| formula | space group | theory | specific surface energy [J/m2] |
|---|---|---|---|
| (301)-oriented RePt8 surface | I4/mmm | r2SCAN meta-GGA | 1.77 |